clean (111) surface of rhodium, surface Rh atom (bonded to 9 Rh, and to C and Al of the adsorbate; 0.2 Å above the adsorbate-free surface's top heavy atom; one of 2 alike) beside the adsorbed product of the step AlMe3 → AlMe2* + Me*, surface concentration Γ = 1.01 nm⁻² by RPBE ΔSCF on r2SCAN+rVV10 geometries (remark: its lab check passed, but had no case like this; the product may have lower forms) => EB(Rh 3d5/2) (EF = 0, calibrated to one experimental line) 307.14 eV, rhodium 3d5/2 core-electron binding energy shift (ΔCEBE) from the same level in the substrate -0.08 eV